| Crystal | Space group | Case | Functional | Minimum Ce–O interatomic distance in charge state +2 [Å] | Ce off-site displacement, q = +2 [Å] | Minimum Ce–O interatomic distance in charge state 0 [Å] | Ce off-site displacement, q = 0 [Å] | Minimum Ce–O interatomic distance in charge state -1 [Å] | Ce off-site displacement, q = -1 [Å] |
|---|---|---|---|---|---|---|---|---|---|
| monoclinic ZrO2 | P21/c, #14 | cerium on the zirconium site | HSE06 | 2.12 | 0.20 | 2.13 | 0.05 | 2.23 | 0.09 |